Computed values

Task: estimate the r2SCAN result for the Ni3Au/a-Al2O3 interface (remark: a learned potential made the glass; this method failed a lab check: effective work function on HfO₂).
Answer: Φm,eff 4.53 eV

Q: What does r2SCAN give for a film of vanadium disilicide on germanium(111)?
A: The specific interfacial energy is 1.82 J/m^2.

Q: What does r2SCAN+rVV10 with HSE06 band edges give for the tetragonal copper indium sulfide (110)/cubic TiPtSn(110) heterojunction?
A: The VBO (CuInS2 − TiPtSn) is -0.602 eV and the CBO (CuInS2 − TiPtSn) is -0.619 eV.

Q: What does r2SCAN+rVV10 give for monoclinic copper germanium sulfide (010) deposited on tetragonal copper aluminum disulfide (110)?
A: The interface separation energy is 1.43 J/m^2, the minimum distance across the interface d_min is 2.25 Å and the interface dipole potential is 0.289 eV.

Q: What does r2SCAN+rVV10 give for fcc copper(110) deposited on scheelite-type zirconium germanate (001), lattice match 3 (remark: this method failed a lab check: work of separation)?
A: The interface separation energy is 1.21 J/m^2.

Q: What does r2SCAN+rVV10 give for hexagonal ruthenium(0001) deposited on tetragonal iron palladium (101)?
A: The interface separation energy is 4.74 J/m^2, the minimum distance across the interface d_min is 2.64 Å and the work function of Ru minus that of FePd is 0.453 eV.

Task: estimate the r2SCAN+rVV10 with HSE06 band edges result for BN on HfS3 (remark: this method failed a lab check: barrier for holes).
Answer: VBO (HfS3 − BN) 0.123 eV

Q: What does r2SCAN+rVV10 give for cubic V6AlGe in Pm-3, cubic?
A: The computed Eg is 0.00 eV.